{"formula": "Ca(NH₂SO₃)₂·4H₂O", "sg": "C2/c, No. 15", "xc": "r2SCAN+rVV10", "stiffness matrix element C44 [GPa]": 9.2, "stiffness matrix element C55 [GPa]": 14.4, "stiffness matrix element C66 [GPa]": 19.7, "stiffness matrix element C15 [GPa]": 3.5, "stiffness matrix element C25 [GPa]": 0.2, "stiffness matrix element C35 [GPa]": 4.3}
{"formula": "Mn3Pd12As", "sg": "P4/mmm", "xc": "r2SCAN", "nearest-neighbour bond length d(Mn–Pd) [Å]": 2.75, "shortest Pd–Pd distance [Å]": 2.75, "nearest-neighbour bond length d(Pd–As) [Å]": 2.76}
{"formula": "CuGa₃Gd₂", "sg": "P3m1, No. 156", "xc": "r2SCAN", "orbital-resolved DOS at EF for Gd 5d (eV⁻¹ per Gd atom)": 0.26, "orbital-resolved DOS at EF for Gd 4f (eV⁻¹ per Gd atom)": 0.012, "orbital-resolved DOS at EF for Cu 3d (eV⁻¹ per Cu atom)": 0.046, "orbital-resolved DOS at EF for Ga 4s (eV⁻¹ per Ga atom)": 0.007, "orbital-resolved DOS at EF for Ga 4p (eV⁻¹ per Ga atom)": 0.097}
{"formula": "Cu₃PO₄ (copper(I) phosphate)", "sg": "P4̄3m, No. 215", "xc": "r2SCAN", "volume-specific absorption cross-section σ_abs/V of a small sphere in H₂O (400–700 nm) [μm²/μm³]": 5.6, "volume-specific absorption cross-section σ_abs/V of a small sphere in H₂O (700–1350 nm) [μm²/μm³]": 2.7}
{"formula": "PdO2", "sg": "P42/mnm", "xc": "HSE06", "maximum hole effective mass over all directions [mₑ]": 2.7, "effective hole mass for density of states calculations [mₑ]": 6.9, "effective valence band density of states (300 K) [cm^-3]": 4.6e+20}
{"formula": "NaCu2HfCl8", "sg": "P-1", "xc": "r2SCAN+U+rVV10", "magnetic transition temperature from mean-field theory (MFT) [K]": 334, "Weiss constant θ [K]": 322, "spin wave (SW) bandwidth WSW [meV]": 685, "highest magnon speed [km/s]": 9.1}
{"formula": "AsGe₃La₂Rh₄", "sg": "P4̄m2, No. 115", "xc": "r2SCAN", "L* value": 73, "CIELAB a*": -1, "CIE 1976 b* coordinate": 0.00, "metric chroma C*ab": 1}
{"formula": "La6FeGe2", "sg": "P-62m", "xc": "r2SCAN", "mean atomic volume [Å3/atom]": 29}